First-principles data

AuRuTe4 (P2/m) was studied in r2SCAN+rVV10, where its ratio of absorption cross-section to particle volume for a small sphere suspended in water at wavelengths of 400 to 700 nm equals 14 μm²/μm³ and its ratio of absorption cross-section to particle volume for a small sphere suspended in water at wavelengths of 700 to 1350 nm equals 4.0 μm²/μm³.
Ge2 Pd2 Yb1 (I4/mmm, No. 139) was studied in r²SCAN, where its ratio of absorption cross-section to particle volume for a small sphere suspended in water at wavelengths of 400 to 700 nm equals 28 μm²/μm³ and its ratio of absorption cross-section to particle volume for a small sphere suspended in water at wavelengths of 700 to 1350 nm equals 6.0 μm²/μm³.
Within r2SCAN+rVV10, B1 Co1 Sr1 (P4/nmm, No. 129) is found to have a ratio of absorption cross-section to particle volume for a small sphere suspended in water at wavelengths of 400 to 700 nm of 26 μm²/μm³ and a ratio of absorption cross-section to particle volume for a small sphere suspended in water at wavelengths of 700 to 1350 nm of 12 μm²/μm³.
Within r²SCAN, Hf5SnGe2 (I4/mcm) is found to have a ratio of absorption cross-section to particle volume for a small sphere suspended in water at wavelengths of 400 to 700 nm of 14 μm²/μm³ and a ratio of absorption cross-section to particle volume for a small sphere suspended in water at wavelengths of 700 to 1350 nm of 7.0 μm²/μm³.
ZrTiNb (C2/m) was studied in r²SCAN, where its ratio of absorption cross-section to particle volume for a small sphere suspended in water at wavelengths of 400 to 700 nm equals 13 μm²/μm³ and its ratio of absorption cross-section to particle volume for a small sphere suspended in water at wavelengths of 700 to 1350 nm equals 3.9 μm²/μm³.
Within r²SCAN, Cu1 Pd1 Se4 (P2/c, No. 13) is found to have a ratio of absorption cross-section to particle volume for a small sphere suspended in water at wavelengths of 400 to 700 nm of 15 μm²/μm³ and a ratio of absorption cross-section to particle volume for a small sphere suspended in water at wavelengths of 700 to 1350 nm of 5.4 μm²/μm³.
Al1 Cu1 Pd4 (Cmmm, No. 65) was studied in r²SCAN, where its ratio of absorption cross-section to particle volume for a small sphere suspended in water at wavelengths of 400 to 700 nm equals 21 μm²/μm³ and its ratio of absorption cross-section to particle volume for a small sphere suspended in water at wavelengths of 700 to 1350 nm equals 4.8 μm²/μm³.
Within r²SCAN, Lu2 Ru3 Si5 (P4/mnc, No. 128) is found to have a ratio of absorption cross-section to particle volume for a small sphere suspended in water at wavelengths of 400 to 700 nm of 9.8 μm²/μm³ and a ratio of absorption cross-section to particle volume for a small sphere suspended in water at wavelengths of 700 to 1350 nm of 4.4 μm²/μm³.
Ba3 Pt2 Zn2 (Immm, No. 71) was studied in r²SCAN, where its ratio of absorption cross-section to particle volume for a small sphere suspended in water at wavelengths of 400 to 700 nm equals 24 μm²/μm³ and its ratio of absorption cross-section to particle volume for a small sphere suspended in water at wavelengths of 700 to 1350 nm equals 8.0 μm²/μm³.
La2Ru2Ga (Cmce) was studied in r²SCAN, where its ratio of absorption cross-section to particle volume for a small sphere suspended in water at wavelengths of 400 to 700 nm equals 11 μm²/μm³ and its ratio of absorption cross-section to particle volume for a small sphere suspended in water at wavelengths of 700 to 1350 nm equals 3.7 μm²/μm³.
Ir3 Mg2 V1 (Cmmm, No. 65) was studied in r²SCAN, where its ratio of absorption cross-section to particle volume for a small sphere suspended in water at wavelengths of 400 to 700 nm equals 8.0 μm²/μm³ and its ratio of absorption cross-section to particle volume for a small sphere suspended in water at wavelengths of 700 to 1350 nm equals 3.1 μm²/μm³.
Al1 Cr1 Ru1 V1 (F-43m, No. 216) was studied in r²SCAN, where its ratio of absorption cross-section to particle volume for a small sphere suspended in water at wavelengths of 400 to 700 nm equals 7.7 μm²/μm³ and its ratio of absorption cross-section to particle volume for a small sphere suspended in water at wavelengths of 700 to 1350 nm equals 3.6 μm²/μm³.
Cu2 Sn2 Sr1 (C2/m, No. 12) was studied in r²SCAN, where its ratio of absorption cross-section to particle volume for a small sphere suspended in water at wavelengths of 400 to 700 nm equals 16 μm²/μm³ and its ratio of absorption cross-section to particle volume for a small sphere suspended in water at wavelengths of 700 to 1350 nm equals 8.2 μm²/μm³.
Within r²SCAN, B2 Rh5 Y2 Zn1 (P4/mbm, No. 127) is found to have a ratio of absorption cross-section to particle volume for a small sphere suspended in water at wavelengths of 400 to 700 nm of 15 μm²/μm³ and a ratio of absorption cross-section to particle volume for a small sphere suspended in water at wavelengths of 700 to 1350 nm of 5.7 μm²/μm³.
Within r²SCAN, Co1 In1 La2 Y1 (P4/mmm, No. 123) is found to have a ratio of absorption cross-section to particle volume for a small sphere suspended in water at wavelengths of 400 to 700 nm of 17 μm²/μm³ and a ratio of absorption cross-section to particle volume for a small sphere suspended in water at wavelengths of 700 to 1350 nm of 7.1 μm²/μm³.
Mo5 V1 (Cmmm, No. 65) was studied in r²SCAN, where its ratio of absorption cross-section to particle volume for a small sphere suspended in water at wavelengths of 400 to 700 nm equals 9.5 μm²/μm³ and its ratio of absorption cross-section to particle volume for a small sphere suspended in water at wavelengths of 700 to 1350 nm equals 3.8 μm²/μm³.
Within r²SCAN, trinickel silicide (I4/mmm, No. 139) is found to have a ratio of absorption cross-section to particle volume for a small sphere suspended in water at wavelengths of 400 to 700 nm of 21 μm²/μm³ and a ratio of absorption cross-section to particle volume for a small sphere suspended in water at wavelengths of 700 to 1350 nm of 4.3 μm²/μm³.
Al1 Fe4 Ti3 (P4/mmm, No. 123) was studied in r²SCAN, where its ratio of absorption cross-section to particle volume for a small sphere suspended in water at wavelengths of 400 to 700 nm equals 7.0 μm²/μm³ and its ratio of absorption cross-section to particle volume for a small sphere suspended in water at wavelengths of 700 to 1350 nm equals 2.4 μm²/μm³.
Within r²SCAN, Ca2 Ir2 Si1 (C2/c, No. 15) is found to have a ratio of absorption cross-section to particle volume for a small sphere suspended in water at wavelengths of 400 to 700 nm of 13 μm²/μm³ and a ratio of absorption cross-section to particle volume for a small sphere suspended in water at wavelengths of 700 to 1350 nm of 6.6 μm²/μm³.
Co4 Hf4 Si7 (I4/mmm, No. 139) was studied in r²SCAN, where its ratio of absorption cross-section to particle volume for a small sphere suspended in water at wavelengths of 400 to 700 nm equals 13 μm²/μm³ and its ratio of absorption cross-section to particle volume for a small sphere suspended in water at wavelengths of 700 to 1350 nm equals 6.3 μm²/μm³.
Ni3Ge2S2 (R-3m) was studied in r²SCAN, where its ratio of absorption cross-section to particle volume for a small sphere suspended in water at wavelengths of 400 to 700 nm equals 14 μm²/μm³ and its ratio of absorption cross-section to particle volume for a small sphere suspended in water at wavelengths of 700 to 1350 nm equals 5.4 μm²/μm³.
Ga2 Nd1 Ni1 (Cmmm, No. 65) was studied in r²SCAN, where its ratio of absorption cross-section to particle volume for a small sphere suspended in water at wavelengths of 400 to 700 nm equals 21 μm²/μm³ and its ratio of absorption cross-section to particle volume for a small sphere suspended in water at wavelengths of 700 to 1350 nm equals 6.9 μm²/μm³.
Within r²SCAN, Nb3WMo4 (P4/mmm) is found to have a ratio of absorption cross-section to particle volume for a small sphere suspended in water at wavelengths of 400 to 700 nm of 11 μm²/μm³ and a ratio of absorption cross-section to particle volume for a small sphere suspended in water at wavelengths of 700 to 1350 nm of 3.8 μm²/μm³.
Nb1 Pd9 Sb2 (P4/mmm, No. 123) was studied in r²SCAN, where its ratio of absorption cross-section to particle volume for a small sphere suspended in water at wavelengths of 400 to 700 nm equals 13 μm²/μm³ and its ratio of absorption cross-section to particle volume for a small sphere suspended in water at wavelengths of 700 to 1350 nm equals 3.9 μm²/μm³.
Within r²SCAN, hcp dysprosium (P63/mmc, No. 194) is found to have a ratio of absorption cross-section to particle volume for a small sphere suspended in water at wavelengths of 400 to 700 nm of 16 μm²/μm³ and a ratio of absorption cross-section to particle volume for a small sphere suspended in water at wavelengths of 700 to 1350 nm of 5.4 μm²/μm³.
Al8 Ga1 Rh2 (C2/m, No. 12) was studied in r²SCAN, where its ratio of absorption cross-section to particle volume for a small sphere suspended in water at wavelengths of 400 to 700 nm equals 8.7 μm²/μm³ and its ratio of absorption cross-section to particle volume for a small sphere suspended in water at wavelengths of 700 to 1350 nm equals 4.0 μm²/μm³.
Within r²SCAN, Ti3GaAl2 (Cmmm) is found to have a ratio of absorption cross-section to particle volume for a small sphere suspended in water at wavelengths of 400 to 700 nm of 16 μm²/μm³ and a ratio of absorption cross-section to particle volume for a small sphere suspended in water at wavelengths of 700 to 1350 nm of 7.0 μm²/μm³.
Na2MnOsO6 (I4/m) was studied in r2SCAN+U, where its ratio of absorption cross-section to particle volume for a small sphere suspended in water at wavelengths of 400 to 700 nm equals 13 μm²/μm³ and its ratio of absorption cross-section to particle volume for a small sphere suspended in water at wavelengths of 700 to 1350 nm equals 9.6 μm²/μm³.
Fe4 Ni1 (Fmmm, No. 69) was studied in r²SCAN, where its ratio of absorption cross-section to particle volume for a small sphere suspended in water at wavelengths of 400 to 700 nm equals 15 μm²/μm³ and its ratio of absorption cross-section to particle volume for a small sphere suspended in water at wavelengths of 700 to 1350 nm equals 5.9 μm²/μm³.
Mg5AuZn4 (P4/mmm) was studied in r²SCAN, where its ratio of absorption cross-section to particle volume for a small sphere suspended in water at wavelengths of 400 to 700 nm equals 7.8 μm²/μm³ and its ratio of absorption cross-section to particle volume for a small sphere suspended in water at wavelengths of 700 to 1350 nm equals 1.1 μm²/μm³.
Within r²SCAN, Ca3 Sn4 Y3 (Amm2, No. 38) is found to have a ratio of absorption cross-section to particle volume for a small sphere suspended in water at wavelengths of 400 to 700 nm of 17 μm²/μm³ and a ratio of absorption cross-section to particle volume for a small sphere suspended in water at wavelengths of 700 to 1350 nm of 5.5 μm²/μm³.
Te3 Zr2 (C2/m, No. 12) was studied in r2SCAN+rVV10, where its ratio of absorption cross-section to particle volume for a small sphere suspended in water at wavelengths of 400 to 700 nm equals 16 μm²/μm³ and its ratio of absorption cross-section to particle volume for a small sphere suspended in water at wavelengths of 700 to 1350 nm equals 11 μm²/μm³.